1. hydroxylated wz-ZnO(0001) (5.6 μ-OH nm⁻²), surface O atom (bonded to H and 2 Zn; accepting an H bond from O; 0.1 Å above the adsorbate-free surface's top heavy atom) beside intact adsorbed SiH2I2, surface coverage 0.92 nm⁻²: r2SCAN ΔSCF on r2SCAN+rVV10 geometries (remark: its lab check passed, but had no case like this; the slab has an unscreened polarization field; at best metastable, as a reacted form is lower; a bond of the surface opens) final-state (screening) part of the O 1s shift (relative to the substrate's own line) 1.05 eV